Simulation summary

1. ordered Sc2Ga2.5Al0.5 (P4/m), neutral antisite Al on the Ga sublattice (AlGa) (9-fold site), 30-atom host supercell: DFT (LDA) density of states within about 0.4 eV of the Fermi level 0.500 states/eV per atom
2. ordered In1.5Ga0.5S2Te (Cm): optB88-vdW density of states within about 0.4 eV of the Fermi level 0.096 states/eV per atom
3. LaRh2Zn5 (Immm), Ag substituting for Zn (9-fold site), 1 in 20: DFT (r2SCAN) density of states within about 0.4 eV of the Fermi level 0.438 states/eV per atom
4. Ca2Pd3Au (R-3m): LAK density of states within about 0.4 eV of the Fermi level 0.397 states/eV per atom
5. Ca2Cu3NiAs4 (P-4m2), neutral As vacancy (site 3 of 3), 30-atom cell: rMS-RPBEl density of states within about 0.4 eV of the Fermi level 0.438 states/eV per atom
6. ScPt6Al (P4/mmm): hybrid DFT (HSE06) density of states within about 0.4 eV of the Fermi level 0.457 states/eV per atom
7. Ga2Pt9Ta (P4/mmm): v2-sregTM density of states within about 0.4 eV of the Fermi level 0.422 states/eV per atom
8. AuRhMg2 (P4/mmm): HSE12s density of states within about 0.4 eV of the Fermi level 0.231 states/eV per atom
9. VW2B2 (P4/mbm), Sn substituting for V, 1 in 6: SOGGA11 density of states within about 0.4 eV of the Fermi level 0.439 states/eV per atom
10. Ru2YGeP (I4mm): r²SCAN+rVV10 density of states within about 0.4 eV of the Fermi level 0.352 states/eV per atom
11. AlPd7Ag (Imm2): DFT-PBEsol density of states within about 0.4 eV of the Fermi level 0.892 states/eV per atom, energy of mixing from Pd8Al and Ag8Al in the I4/mmm structure -16.02 meV/atom
12. Sc4Rh2PdZn (R-3m): DFT-PBEsol density of states within about 0.4 eV of the Fermi level 0.605 states/eV per atom
13. SnIn2Au2Pd3 (R3m): DFT-PBEsol density of states within about 0.4 eV of the Fermi level 0.369 states/eV per atom
14. Mo3Ir (Pm-3n), Zn substituting for Mo, 1 in 24: hybrid DFT (HSE06) (remark: doubtful: the cells may differ in a second way, such as a distortion that only some of them made, so their differences needn't come from the stated change) density of states within about 0.4 eV of the Fermi level 0.687 states/eV per atom
15. Ga6LaCa2 (P-31m), neutral vacant Ga site (VGa), 54-atom host supercell: EV93 density of states within about 0.4 eV of the Fermi level 0.523 states/eV per atom
16. CuNi4Y2As3 (P-4m2), neutral antisite Ni on the As sublattice (NiAs) (5-fold site), 30-atom host supercell: MS1 (remark: doubtful: the average over energy may be far from the value at the Fermi level itself, and can even change the other way) density of states within about 0.4 eV of the Fermi level 0.597 states/eV per atom
17. Co3Pd2CuSe8 (R3m), neutral Pd interstitial, 28-atom cell: DFT (r2SCAN) density of states within about 0.4 eV of the Fermi level 0.392 states/eV per atom
18. ordered NbNiGe0.5Si0.5 (P4mm), Nb-site Ti (TiNb) (next to 4 Ge, 4 Nb, 4 Ni and 1 Si), 1 out of 8: vdW-DF-cx density of states within about 0.4 eV of the Fermi level 0.725 states/eV per atom
19. Pt3RuLa2As4 (P-4m2): SCAN+rVV10 density of states within about 0.4 eV of the Fermi level 0.466 states/eV per atom
20. Sc6PAs5 (C2/m): optPBE-vdW density of states within about 0.4 eV of the Fermi level 0.144 states/eV per atom
21. Ir2SrAs2 (I4/mmm), As-site Sn (SnAs), 1 out of 10: DFT (r2SCAN) density of states within about 0.4 eV of the Fermi level 0.385 states/eV per atom
22. PtRhY (Imma), neutral antisite Y on the Pt sublattice (YPt), 36-atom host supercell: HISS density of states within about 0.4 eV of the Fermi level 0.546 states/eV per atom
23. WNb2TaS8 (P-6m2), neutral vacant S site (VS) (site 3 of 4), 48-atom host supercell: r²SCAN+D3(BJ) density of states within about 0.4 eV of the Fermi level 0.424 states/eV per atom
24. AlPt2CaGe (P4/nmm), neutral vacant Al site (VAl), 30-atom host supercell: N12 density of states within about 0.4 eV of the Fermi level 0.519 states/eV per atom
25. NbTa4VC6 (P3m1), vanadium-site Ti (Ti_V), 1 out of 4: r²SCAN+rVV10 density of states within about 0.4 eV of the Fermi level 0.326 states/eV per atom
26. V3Pd2 (I4/mmm): hybrid DFT (HSE06) density of states within about 0.4 eV of the Fermi level 0.600 states/eV per atom
27. Ti3Al4C6 (R-3m): DFT-PBEsol density of states within about 0.4 eV of the Fermi level 0.173 states/eV per atom
28. Ni3Si (P6_3/mmc), Ni-site Pt (PtNi), 1 out of 18: rev-vdW-DF2 density of states within about 0.4 eV of the Fermi level 0.768 states/eV per atom
29. SiC (Cm), C-site B (BC) (site 3 of 7), 7.14% B doping: GFN1-xTB (tight binding) density of states within about 0.4 eV of the Fermi level 0.049 states/eV per atom
30. GeSbTe3 (P2_1/m): revTPSS density of states within about 0.4 eV of the Fermi level 0.499 states/eV per atom
31. Sn4AuNi2 (R-3m), neutral Ni interstitial (Ni_i), 28-atom host supercell: DFT-PBEsol density of states within about 0.4 eV of the Fermi level 0.378 states/eV per atom
32. Hf2Ge (I4/mcm), Ge-site Si (SiGe), 1 out of 8: hybrid DFT (HSE06) density of states within about 0.4 eV of the Fermi level 0.294 states/eV per atom